Computed values

PBEsol run on wolframite-type ScNbO4 (P2/c) finished: ⟨dNN⟩ (Sc site, 8-fold coordination) = 2.374 Å
PBE run on LaScTa2O8 (P2, #3) finished: ⟨dNN⟩ (Sc site, 8-fold coordination) = 2.432 Å